Computed values

Sr5Rh19P12 in P-62m was studied in r²SCAN, where its nearest-neighbour bond length d(Rh–P) equals 2.25 Å, its nearest-neighbour bond length d(Sr–P) equals 3.01 Å and its nearest-neighbour bond length d(Sr–Rh) equals 3.07 Å.

Within r2SCAN shifted to the HSE06 gap, Rb2InRhO4 in P-3m1 is found to have an ordinary index no at 589 nm (E ⊥ c) of 2.33 and a c-axis refractive index at 589 nm of 2.02.

K2CeSb2S6 in C2/m was studied in r2SCAN+rVV10, where its hole effective mass along a equals 0.82 m_0, its hole effective mass along b equals 0.97 m_0 and its mh* (⊥ ab plane) equals 9.0 m_0.

Within r2SCAN with spin–orbit coupling, Cs4ZnGe2O7 in P-1 is found to have a spin-orbit-induced spin splitting in the valence band of 0.00 meV, a valence-band linear Rashba/Dresselhaus spin-splitting coefficient of 0.00 eV Å, a magnitude of the conduction-band spin splitting of 0.00 meV and a conduction-band spin-splitting coefficient α of 0.00 eV Å.

Sr2AgAs2 in C2/m was studied in r2SCAN+rVV10, where its atomic volume equals 26 Å^3/atom.

Within r2SCAN+rVV10, KLiAg2Cl4 in I222 is found to have a hole effective mass along a of 0.67 m_0, a hole effective mass along b of 0.86 m_0 and a c-axis hole mass mh,c of 1.8 m_0.

SrPdTl2 in Cmcm was studied in r²SCAN, where its product of resistivity and electron mean free path along the least favourable axis equals 19.5 ×10⁻¹⁶ Ω m².

Eu(SO4)Cl in P21/c was studied in r²SCAN, where its atomic volume equals 15 Å^3/atom.

Within r2SCAN+rVV10 shifted to the HSE06 gap, Tl2PuO2Cl4 in C2/m is found to have a refractive index n (λ → ∞) of 2.06, an electronic contribution to the dielectric constant of 4.23, a refractive index n (λ = 589 nm) of 2.21, an optical birefringence (λ → ∞) of 0.025, an optical birefringence at 589 nm of 0.146 and a photon energy at which the direct absorption coefficient reaches 1 μm⁻¹ of 2.23 eV.

Within r2SCAN+rVV10, BaAl4Te7 in Pc is found to have an atomic volume of 34 Å^3/atom.

La4Zn3 in R-3m was studied in r²SCAN, where its product of resistivity and electron mean free path along the least favourable axis equals 18.0 ×10⁻¹⁶ Ω m².

Within r²SCAN, La2Al3Si4 in Cmce is found to have a formation enthalpy of -0.4 eV/atom.

Within r²SCAN, Ba3ZnIn in P21/c is found to have a formation enthalpy of -0.3 eV/atom.

RbPb2VCl8 in P2/m was studied in HSE, where its theoretical band gap equals 2.9 eV.

Within r²SCAN, Y3Ni4Si4 in Immm is found to have a principal EFG component Vzz at the Ni site of -3.48 ×10²¹ V/m², an EFG asymmetry parameter η at the Ni site of 0.36, a magnitude of the Ni quadrupole coupling constant of 13.6 MHz and a highest-frequency Ni NQR line of 6.97 MHz.

Within r²SCAN, Ba2Zn3InGa4 in P-4m2 is found to have a product of resistivity and electron mean free path along the least favourable axis of 28.1 ×10⁻¹⁶ Ω m².

Within r2SCAN+U+rVV10, FeBr2 in C2/m (remark: elastically unstable) is found to have an elastic constant C46 of -5.0 GPa.

Within r²SCAN, Ti(CO3)2 in P21/c is found to have an elastic constant C46 of 5.1 GPa.

Within r2SCAN shifted to the HSE06 gap, LiPtRhO4 in Imma is found to have a refractive index n (λ → ∞) of 2.38, an electronic contribution to the dielectric constant of 5.68, a refractive index n (λ = 589 nm) of 2.51, an optical birefringence (λ → ∞) of 0.047, an optical birefringence at 589 nm of 0.048 and an Abbe coefficient of 13.

Within r2SCAN+rVV10, AgAuBr2Cl2 in C2/c is found to have a hole band mass in a direction inclined at 9° to [001] of 1.3 m_0, an effective hole mass along a direction tilted 9° from the normal to the b–c plane of 6.5 m_0 and a hole effective mass along b of 12 m_0.

RbNaNpO4 in I4mm was studied in r²SCAN, where its theoretical direct gap Eg^dir equals 1.63 eV and its theoretical electronic band gap Eg with SOC included equals 1.11 eV.

Within r²SCAN, Cs2ReClF5 in I4mm is found to have a principal EFG component Vzz at the Cs site of -5.30 ×10²¹ V/m², an EFG asymmetry parameter η at the Cs site of 0.68, a magnitude of the Cs quadrupole coupling constant of 0.439 MHz, a highest-frequency Cs NQR line of 0.090 MHz, a principal EFG component Vzz at the Re site of 4.56 ×10²¹ V/m² and an EFG asymmetry parameter η at the Re site of 0.00.

Within r2SCAN+rVV10, NaGaSiSe4 in Cmcm is found to have a nearest-neighbour bond length d(Si–Se) of 2.28 Å, a nearest-neighbour bond length d(Ga–Se) of 2.41 Å and a nearest-neighbour bond length d(Na–Se) of 2.93 Å.

Within r²SCAN, MgPd4Pt4 in I4/mmm is found to have an average Bader volume of Mg of 5.1 Å^3, an average Bader volume of Pd of 15.6 Å^3 and an average Bader volume of Pt of 17.1 Å^3.